Simulation summary

Crystal & Space group & Case & Method & Remark & Result \\
\hline
Pd$_{2}$Ni$_{3}$In$_{2}$ & C2/m & [100]–[010] shear strain: +4.5% & HSE06 & - & density of states within about 0.2 eV of the Fermi energy 0.391 states/eV per atom; strain-induced change in total energy 5.383 meV atom⁻¹; σ$_{shear}$ 2.712 GPa \\
MgTiHgGa & Pmmm & - & HSE06 & - & density of states within about 0.2 eV of the Fermi energy 0.322 states/eV per atom; avg. Fermi velocity v$_{F}$ 6.046 10⁵ m/s \\
SrPd$_{5}$Ga$_{2}$ & Immm & - & SOGGA11 & - & density of states within about 0.2 eV of the Fermi energy 0.297 states/eV per atom \\
MnPt4Fe5 & P4/m & - & PBEsol+SOC & - & density of states within about 0.2 eV of the Fermi energy 0.789 states/eV per atom; maximum atom-resolved spin moment 3.264 μB; largest orbital moment magnitude on any atom 0.068 μB \\
γ-titanium aluminide & P4/mmm & [110]–[001] shear strain: +4.5% & r2SCAN & - & density of states within about 0.2 eV of the Fermi energy 0.797 states/eV per atom; avg. Fermi velocity v$_{F}$ 4.068 10⁵ m/s; strain-induced change in total energy 12.70 meV atom⁻¹; σ$_{shear}$ 5.623 GPa \\
WMo$_{6}$ & I4/mmm & - & PBEsol & doubtful & density of states within about 0.2 eV of the Fermi energy 0.572 states/eV per atom \\
Mn2NiMg3 & P4/mmm & - & WC & - & density of states within about 0.2 eV of the Fermi energy 0.748 states/eV per atom; spin polarisation near the Fermi level -56.49 %; maximum atom-resolved spin moment 3.215 μB \\
SrMnPb & P4/nmm & - & PBEsol & not the ground state & density of states within about 0.2 eV of the Fermi energy 0.830 states/eV per atom; spin polarisation near the Fermi level -29.86 %; modulus of rigidity (Hill average) 21.71 GPa; polycrystalline Young's modulus (Hill) 54.62 GPa; elastic stiffness constant C$_{11}$ 78.29 GPa; elastic stiffness constant C$_{12}$ 13.69 GPa \\
Ti$_{3}$MoAl$_{2}$ & P4/mmm & - & TM & - & density of states within about 0.2 eV of the Fermi energy 0.664 states/eV per atom \\
KCaNb$_{2}$O$_{6}$ & Cmmm & - & PBEsol & - & density of states within about 0.2 eV of the Fermi energy 0.177 states/eV per atom \\
Pd$_{5}$Ag$_{2}$Te & I4mm & uniaxially strained by +1.2% along [001] & mBEEF & - & density of states within about 0.2 eV of the Fermi energy 0.447 states/eV per atom \\
Ca$_{2}$Ir$_{2}$Al & Immm & uniaxially strained by -1.5% along [001] & r2SCAN & - & density of states within about 0.2 eV of the Fermi energy 0.368 states/eV per atom; strain-induced change in total energy 1.719 meV atom⁻¹; tension-positive uniaxial stress -1.737 GPa \\
Zr$_{3}$TiNb$_{2}$Ge$_{4}$ & Amm2 & [001]–[010] shear strain: +6.75% & r2SCAN+SOC & - & density of states within about 0.2 eV of the Fermi energy 0.466 states/eV per atom \\
Nb$_{5}$MoSn$_{2}$ & P-4m2 & - & HSE06 & - & density of states within about 0.2 eV of the Fermi energy 0.685 states/eV per atom \\
WMoRu5Ag & Amm2 & +0.8% biaxial strain in the (001) plane & WC & doubtful: the average over energy may be far from the value at the Fermi level itself, and can even change the other way & density of states within about 0.2 eV of the Fermi energy 0.826 states/eV per atom \\
V5W2 & R-3m & on the lattice of Ta5W2 & PBEsol & - & density of states within about 0.2 eV of the Fermi energy 1.532 states/eV per atom \\